formula; symmetry; case; functional; result; experiment
NaLi6CaCo10Al12; P4mm; -; DFT (r2SCAN); "density 3.59 g/cc; ΔE vs. competing phases 51 meV/atom; cohesive energy (E_coh) 3.78 eV per atom; DOS at EF 0.32 per eV per atom"; -
Zr6ZnSb; Fm-3m; -; r2SCAN+rVV10; "density 7.25 g/cc; ΔE vs. competing phases 63 meV/atom; cohesive energy (E_coh) 5.38 eV per atom; DOS at EF 0.75 per eV per atom"; -
CsTi24Ta6Ga9C18O6; P-62m; -; DFT (r2SCAN); "density 6.48 g/cc; ΔE vs. competing phases 45 meV/atom; cohesive energy (E_coh) 6.52 eV per atom; DOS at EF 0.28 per eV per atom"; -
ZnSe; P-3m1; -; r2SCAN+rVV10; "density 3.59 g/cc; ΔE vs. competing phases 231 meV/atom; cohesive energy (E_coh) 2.79 eV per atom"; ZnSe (F-43m): density = 5.27 g/cm³ (300 K), cohesive energy = 119.2 kcal/mol (atomization energy per formula unit)
Li2H4SeO6; C2/m; -; r2SCAN+D4; "density 3.22 g/cc; ΔE vs. competing phases 89 meV/atom"; -
TiNbPt3; I4mm; -; DFT-PBEsol; "density 15.73 g/cc; ΔE vs. competing phases 99 meV/atom; DOS at EF 0.70 per eV per atom"; -
K2Cd2AsI3; P-4m2; -; r2SCAN+rVV10; "density 4.34 g/cc; cohesive energy (E_coh) 2.48 eV per atom"; -
AgCu2Se2; P-42_1m; -; DFT (r2SCAN); "density 6.90 g/cc; ΔE vs. competing phases 18 meV/atom; cohesive energy (E_coh) 3.30 eV per atom; DOS at EF 0.81 per eV per atom"; -
LiTlBaMg(PO4)2(SO4); P-3; -; r2SCAN+rVV10; "density 4.64 g/cc; ΔE vs. competing phases 56 meV/atom; cohesive energy (E_coh) 5.10 eV per atom"; -
SrCa3Y2Hf8Zn3Te6; I4/mmm; -; DFT-PBEsol; "density 7.96 g/cc; ΔE vs. competing phases 34 meV/atom; DOS at EF 0.56 per eV per atom"; -
MgCu; P6_3/mmc; -; DFT (r2SCAN); "density 4.72 g/cc; ΔE vs. competing phases 27 meV/atom; cohesive energy (E_coh) 2.89 eV per atom; DOS at EF 0.31 per eV per atom"; -
Rb2Au; P4_2/mnm; -; DFT (r2SCAN); "density 3.56 g/cc; ΔE vs. competing phases 67 meV/atom; cohesive energy (E_coh) 1.80 eV per atom; DOS at EF 0.61 per eV per atom"; -
LiAlC; P4/nmm; -; DFT (r2SCAN); "density 2.24 g/cc; ΔE vs. competing phases 141 meV/atom; cohesive energy (E_coh) 4.35 eV per atom"; -
Hg23Se3; P3m1; -; r2SCAN+rVV10; "density 11.80 g/cc; cohesive energy (E_coh) 0.97 eV per atom; DOS at EF 0.29 per eV per atom"; -
LiAl2SbTe2; Cmc2_1; -; r2SCAN+rVV10; "density 4.11 g/cc; ΔE vs. competing phases 11 meV/atom; cohesive energy (E_coh) 3.44 eV per atom"; -
PbZnO2; Pnnm; -; DFT (r2SCAN); "density 7.01 g/cc; cohesive energy (E_coh) 3.88 eV per atom"; -
NaCu4O5; P-1; -; DFT (r2SCAN); "density 5.53 g/cc; ΔE vs. competing phases 41 meV/atom; cohesive energy (E_coh) 3.97 eV per atom"; -
chalcopyrite cadmium tin arsenide; I-42d; without spin polarization; r2SCAN+rVV10; "density 5.65 g/cc; cohesive energy (E_coh) 2.91 eV per atom; DOS at EF 0.001 per eV per atom"; CdSnAs2 (chalcopyrite, I-42d): density = 5.72 g/cm³
Sr4SnN4; P-1; -; DFT (r2SCAN); "density 5.01 g/cc; ΔE vs. competing phases 30 meV/atom; cohesive energy (E_coh) 3.98 eV per atom"; -
Mn23V2O50; R-3; -; r2SCAN+U+rVV10; "density 3.92 g/cc; ΔE vs. competing phases 97 meV/atom"; -
In5Te; Cm; -; DFT (r2SCAN); "density 6.65 g/cc; cohesive energy (E_coh) 2.47 eV per atom; DOS at EF 0.41 per eV per atom"; -
Y2Ir; Pnnm; -; DFT (r2SCAN); "density 7.13 g/cc; ΔE vs. competing phases 85 meV/atom; cohesive energy (E_coh) 5.80 eV per atom; DOS at EF 0.58 per eV per atom"; -
LuAgSe2; Pnma; -; DFT (r2SCAN); "density 7.47 g/cc; ΔE vs. competing phases 4 meV/atom; cohesive energy (E_coh) 4.42 eV per atom"; LuAgSe2 (orthorhombic, AgErSe2 type, P212121): density = 7.64 g/cm³ (X-ray density)
CoSc9Al2Ta3Nb9O48; P1; -; DFT (r2SCAN); "density 5.43 g/cc; ΔE vs. competing phases 24 meV/atom; cohesive energy (E_coh) 6.93 eV per atom"; -
Hf3Ni3Sb4; I-43d; -; DFT (r2SCAN); "density 10.76 g/cc; ΔE vs. competing phases 47 meV/atom; cohesive energy (E_coh) 4.93 eV per atom"; -
MS2-lithium monoboride; P6_3/mmc; -; r2SCAN+rVV10; "density 1.33 g/cc; cohesive energy (E_coh) 4.15 eV per atom; DOS at EF 0.144 per eV per atom"; -
CrBe31C16; I-43m; -; DFT (r2SCAN); "density 2.60 g/cc; ΔE vs. competing phases 75 meV/atom; cohesive energy (E_coh) 5.26 eV per atom; DOS at EF 0.14 per eV per atom"; -
SrInGe4N7; P6_3mc; -; DFT (r2SCAN); "density 5.90 g/cc; ΔE vs. competing phases -31 meV/atom; cohesive energy (E_coh) 4.43 eV per atom"; -
Ag2Zn11Al3; P-6m2; -; r2SCAN+rVV10; "density 7.15 g/cc; cohesive energy (E_coh) 2.23 eV per atom; DOS at EF 0.286 per eV per atom"; -
Mg3Rh2Pd2Bi; P4/nmm; -; DFT (r2SCAN); "density 8.08 g/cc; ΔE vs. competing phases 108 meV/atom; cohesive energy (E_coh) 3.76 eV per atom; DOS at EF 0.33 per eV per atom"; -
Cs2Ba4Ag2Au21; C2/m; -; r2SCAN+rVV10; "density 12.46 g/cc; ΔE vs. competing phases 37 meV/atom; cohesive energy (E_coh) 3.73 eV per atom; DOS at EF 0.41 per eV per atom"; -
InNbBO3N; P3; -; DFT (r2SCAN); "density 4.03 g/cc; ΔE vs. competing phases 74 meV/atom; cohesive energy (E_coh) 6.05 eV per atom"; -